First-principles data

α-Al2O3 (R-3c), C_i, charge -2 / DFT (PBEsol) / on-site force constant of C (softest direction) 18.7 eV/Å² / on-site force constant of C (intermediate direction) 28.2 eV/Å² / on-site force constant of C (stiffest direction) 34.1 eV/Å²